With optB86b-vdW, we obtain for a bilayer of BiTeI (Te-Bi-I from the bottom) sliding from AbC AcB to AbC BaC stacking (sites lettered from the bottom, anions in capitals) (remark: not checked against measurements; sensitive to the choice of valence shells) a layer–layer binding energy per unit area, AbC BaC stacked of 17.83 meV Å⁻², a sliding barrier per cell (AbC BaC start) of 23.37 meV per unit cell, a sliding barrier normalized by interface area, out of AbC BaC stacking of 1.432 meV Å⁻², a sliding barrier per cell (AbC AcB start) of 20.06 meV per unit cell and a peak interlayer shear stress out of AbC BaC stacking of 293 MPa.
With HSE06 on r²SCAN+rVV10 geometries, we obtain for anatase TiO2 with 1 Sc for Ti and 1 Cl for O in 16 formula units (lowest arrangement found, stress-free) (remark: the same calculation in r2SCAN+rVV10 missed its lab check; the rutile cell can't hold a distortion that may lower it; these methods wrongly put other TiO2 phases below rutile) an E − E_rutile of -48.0 meV per formula unit.
With RPBE//rev-vdW-DF2, we obtain for the reaction Rh(MeCp)(chd)(g) + 3/2 O3(g) → Rh(s) + cyclo[C(CH2)CHCHCHCH](g) + C6H6(g) + 3/2 O2(g) + 3/2 H2O(g) (chd: 1,3-cyclohexadiene) (remark: this method missed its lab check, putting depositions too far uphill) a reaction energy without zero-point or thermal corrections of -4.92 eV, a Gibbs free energy of reaction at 200 °C and 1 bar partial pressure of each gas of -6.85 eV, a Gibbs free energy of reaction at 300 °C and 1 bar partial pressure of each gas of -7.23 eV and a Gibbs free energy of reaction at 400 °C and 1 bar partial pressure of each gas of -7.61 eV.
With PBE0-D3(BJ) on r²SCAN+rVV10 geometries, we obtain for one Xe atom in a-TiSi2O6 (at one cell's bottleneck, in a ring of 2 Ti, 4 Si and 6 O atoms, centred 1.86 Å from the nearest atom of the undisturbed glass, closest contact Xe to O 2.79 Å) (remark: not checked against measurements; a learned potential made the glass) an overall permeation barrier along the optimal minimum-energy path (MEP) through the glass, referenced to the isolated gas species of 3.20 eV and a bottleneck energy of the easiest diffusion path through the glass, relative to the most stable site of 3.44 eV.
Calculations on an unsupported (111) film with a thickness of 1.17 nm, made of HfN (hafnium(III) nitride) (space group Fm-3m) (conduction along [1-21] at 300 K, 9 layers of atoms, each face ending in hafnium) with PBEsol on rescaled r²SCAN geometries (remark: not checked against measurements; functionals differ widely on its moments; another spin state competes) yield a ballistic conductance per unit width at E − E_F = -0.2 eV of 11.6 G₀/nm, a ballistic conductance per unit width at E − E_F = -0.1 eV of 13.1 G₀/nm, a ballistic conductance per unit width at E − E_F = +0.1 eV of 12.7 G₀/nm and a ballistic conductance per unit width at E − E_F = +0.2 eV of 11.4 G₀/nm.
Calculations on the Si vacancy adjacent to interstitial H in 3C-carborundum (most stable configuration of each charge state) with HSE (remark: the spin is unsure; not checked against measurements) yield a relaxation volume (charge state -1, electron reservoir at the VBM) of 3.1 Å³, a relaxation volume at charge -1, Fermi level at the bottom of the conduction band of 3.5 Å³, a strain derivative of the defect formation energy, dE_f/dε, for biaxial tension in the (001) plane, q = -1, E_F at the VBM of -59 meV/%, a rate of change of the formation energy with uniaxial-stress tensile strain along [110], q = -1, Fermi energy at the valence band edge, lowest value over orientations of -44 meV/% and a formation energy change per unit tensile strain under [110] uniaxial stress, highest value over orientations, q = -1, E_F at the valence band maximum of -19 meV/%.
Calculations on a Ruddlesden-Popper Sr5Ti4O13 supercell (2 f.u.) containing 2 K on the Sr sublattice and 2 Ta on the Ti sublattice (lowest-energy arrangement found, stress-free, space group C2, axes of the ideal Ruddlesden-Popper cell with a ≤ b, single domain at 0 K, clamped strain) with GGA-PBEsol (remark: the same calculation in r2SCAN+rVV10 missed its lab check; a very soft mode makes the permittivity uncertain along one axis; functionals disagree over twofold along one direction; the cell is polar, so this may be a frozen ferroelectric's response) yield an isotropic average of the static dielectric tensor of 391, a static κ along the a axis of 560, a static permittivity ε_b of 590 and a static permittivity parallel to the c axis of 26.1.
Calculations on a C atom (in CH3; bonded to 3 H, and to Al of the surface) of reacted InMe3 (split into C2H6In (on Al and F) and CH3 (on Al)) on AlN(0001) with 0.75 F per top-layer Al atom (θ = 1.00 nm⁻²) with r²SCAN on r²SCAN+rVV10 geometries (remark: the slab has an unscreened polarization field; other products may be lower) yield a ground-state QTAIM charge of C of -0.70 e, a Bader charge of C with the core hole (hole charge included) of -1.39 e and an extra electrons in the adsorbate's Bader volumes with the core hole relative to the ground state (overestimate of charge transfer) of 0.20.
With r²SCAN, we obtain for a Ga atom (bonded to 4 O; 3.16 Å from the defect) at an O vacancy (charge 0; the missing O was bonded to 1 Ga and 3 Zn; nearest metals Zn at 1.6 Å, Ga at 1.6 Å, Zn at 2.4 Å, Zn at 2.4 Å and Ga at 3.2 Å) in a-Ga-Zn-O (cation ratio Ga:Zn = 1:5) (remark: such values missed their lab check; a learned potential made the glass) a ⁷¹Ga quadrupolar coupling constant C_Q of 15.1 MHz and a η_Q of 0.29.
Calculations on VSi2 (vanadium disilicide) (space group P6_222) with r²SCAN (remark: not checked against measurements) yield a bulk ballistic conductance per unit area along [11-2-3] at 300 K of 0.439 ×10¹⁵ S/m².
Calculations on the band of the Si-O stretch of OH bonded to Si (mixed with the bend of OH bonded to Si; motion of the slab's own bonds; 5 modes per cell) at the reacting site before the step O-H* + SiH2I2 → O-SiH2I* + HI on (101)-oriented alpha-cristobalite SiO2 with 4.9 Q3 Si-OH surface sites per nm² (simulation cell of 1.6 nm²) with r²SCAN+rVV10 (remark: such values missed their lab check in r2SCAN+rVV10) yield an intensity-weighted band centre (harmonic) of 915 cm^-1 and a harmonic frequency with H replaced by D of 873 cm^-1.
With GGA-PBEsol, we obtain for Ni substituting for Cu at the Σ5 (310)[001] symmetric tilt grain boundary in fcc Cu (one Ni atom per 0.20 nm² of boundary, pulled along its normal at 0 K with the lateral lattice held, 40-site bicrystal 3.6 Å across at its narrowest with boundaries 12 Å apart, strain counted from the clean bicrystal's length, tension positive) (remark: the boundary hardly binds this guest, so it's unlikely to reach this coverage) a σ_n at ε = 15.75% of 18.6 GPa.